At the r²SCAN+rVV10 level, a Nb adatom on Ag(111) shows a nearest Ag neighbor distance in the transition-state geometry of the most favorable hop of 2.73 angstrom, a h<sub>TS</sub> of the easiest hop (zero at the clean surface's outermost atom) of 2.11 angstrom, a net Bader charge at the saddle point of the lowest-energy hopping path of 0.55 e and an abs(m<sub>s</sub>) of the adatom from Hirshfeld partitioning, saddle point of the lowest-barrier hop of 3.50 μ_B.